Q: What does r2SCAN give for Mg2GeSiN4 [Pc]?
A: The electron band mass is 0.31 m_e.

Task: estimate the r2SCAN result for NbInBa₂O₆ [P4/mmm].
Answer: heat of formation -2.84 eV/atom

Task: estimate the PET-OMat-S (machine-learned potential) result for Pt₃IrGe₄ [Pm].
Answer: shear modulus (VRH average) 54.03 GPa and VRH-averaged elastic modulus E 144.2 GPa

Task: estimate the PBE result for ordered CoGe₀.₂₅Si₀.₇₅ [Pm] (remark: doubtful).
Answer: average DOS within approximately ±0.2 eV of the Fermi level 0.509 states/eV per atom

Task: estimate the PET-OMat-S (machine-learned potential) result for Ti3Mo2Cu5 [P3m1].
Answer: V/N 14.3 A^3/atom

Q: What does rigid-ion Morse (force field) give for ZnMg₂O₃ [I4/mmm] (remark: without LO-TO splitting)?
A: The highest-frequency Γ mode without LO–TO splitting is 653 1/cm.

Q: What does PBE+D3(BJ) give for MgCa₂F₆ [Immm] (remark: doubtful)?
A: The hole effective mass mh* harmonically averaged over directions is 2.181 m_e.

Q: What does PBE give for LiLaGeP2 [Pmmm]?
A: The average DOS within approximately ±0.2 eV of the Fermi level is 0.304 states/eV per atom.

Task: estimate the PBEsol result for InScO₃ [Cm].
Answer: heat of formation -2.57 eV/atom

Task: estimate the PBE result for HfGeO₄ [I4̄m2] (remark: without LO-TO splitting).
Answer: highest-frequency Γ mode without LO–TO splitting 725 1/cm

Q: What does PW91 give for Ti₃SrBa₂O₉ [Cmmm] (under an applied pressure of 20 GPa)?
A: The electron band mass is 0.53 m_e.

Q: What does PBEsol give for ordered In₀.₅Ga₀.₅AlO₃ [R3] ((101̄0) plane strained biaxially by -1.2%)?
A: The E(ε) − E(0) is 3.610 meV per atom and the mean in-plane normal stress in the tension-positive convention is -4.534 GPa.

Task: estimate the PBEsol result for Pb2Si3CGe4 [R3m] (at 4.5 GPa).
Answer: average DOS within approximately ±0.2 eV of the Fermi level 0.249 states/eV per atom

Q: What does PBE+D3(BJ) give for ordered Hf₀.₅Zr₀.₅SSe [Pm] (+1.6% strain applied along the [010] axis)?
A: The lattice parameter a is 5.887 angstrom, the lattice constant b is 3.736 angstrom, the c-axis length is 6.333 angstrom, the mass per unit volume is 5.862 g/cm^3, the mean distance to the closest neighbouring atom is 2.582 angstrom and the minimum first-shell distance around Zr is 2.552 angstrom.

Q: What does LDA give for HfLa₂PbO₆ [P2₁/c]?
A: The calculated VBM–CBM gap is 2.61 eV.

Task: estimate the PET-OMAD-S (machine-learned potential) result for PdNaPSe₄ [I4/mcm] ((100) plane strained biaxially by -0.5%).
Answer: E(ε) − E(0) 0.251 meV per atom and mean in-plane normal stress in the tension-positive convention -0.325 GPa

Q: What does PBEsol give for ordered Ba₀.₅Sr₀.₅FI [R3̄m]?
A: The V/N is 31.6 A^3/atom.

Task: estimate the PBEsol result for Sn2Si [Imm2].
Answer: heat of formation 0.14 eV/atom

Q: What does PBE give for WO3 [Pm-3m] (remark: without LO-TO splitting)?
A: The highest-frequency Γ mode without LO–TO splitting is 561 1/cm.

Q: What does PBE give for Ag2CuAl [P4/mmm] (at 8 GPa)?
A: The calculated VBM–CBM gap is 0.00 eV.

Q: What does PBE0@PBE give for ordered Ga₀.₅Al₀.₅As₀.₅Sb₀.₅ [R3m] (under an applied pressure of 2 GPa)?
A: The calculated Eg (direct) is 1.627 eV.

Task: estimate the SCAN result for a freestanding sheet of PtHfSe₂Te₂.
Answer: calculated VBM–CBM gap 0.39 eV

Task: estimate the PBEsol result for full-Heusler SnMnNi₂ ((111) plane strained biaxially by -1.5%).
Answer: average DOS within approximately ±0.2 eV of the Fermi level 0.647 states/eV per atom, mean magnitude of the group velocity on the Fermi surface 4.404 10⁵ m/s, spin polarisation near the Fermi level -28.84 %, maximum atom-resolved spin moment 3.435 μB, E(ε) − E(0) 6.107 meV per atom and mean in-plane normal stress in the tension-positive convention -4.881 GPa

Q: What does PBEsol give for W2Mo3N5 [P-6m2] (+0.8% biaxial strain in the (0001) plane) (remark: doubtful)?
A: The average DOS within approximately ±0.2 eV of the Fermi level is 0.577 states/eV per atom and the E(ε) − E(0) is 2.571 meV per atom.